Simulation summary

Task: estimate the r²SCAN result for Sc4Zr (I4/m).
Answer: ε1 at 633 nm -3.5 and dielectric loss factor ε″ at 633 nm wavelength 16

Task: estimate the r²SCAN result for Sr3Ag8 (Immm).
Answer: ε1 at 633 nm -9.9 and dielectric loss factor ε″ at 633 nm wavelength 9.3

Q: What does r²SCAN give for LaY5Ag4 (P4/mmm)?
A: The ε1 at 633 nm is -6.3 and the dielectric loss factor ε″ at 633 nm wavelength is 11.

Task: estimate the r²SCAN result for Mg2GaSi (P21/m).
Answer: ε1 at 633 nm 21 and dielectric loss factor ε″ at 633 nm wavelength 14